First-principles data

PBEsol+D3 run on triclinic Al₃Ga₂In₂P₇ [P1, No. 1], In_Ga× (site 2 of 2), 28-atom cell, chemical potentials of the pure elements (remark: doubtful: it includes the strain energy of another functional's geometry) finished: ΔEf = 0.27 eV